| Formula | Symmetry | System | Theory | Bader charge on Pb for defect charge state q = +2 [e] | Bader charge on Pb for defect charge state q = +1 [e] | Bader charge on Pb for defect charge state q = 0 [e] |
|---|---|---|---|---|---|---|
| ordered Mg₀.₇₅Cd₀.₂₅Te | P4̄3m, cubic | substitutional lead impurity at the magnesium site, alloy with an ordered atomic arrangement | r²SCAN+rVV10 | 0.69 | 0.71 | 0.73 |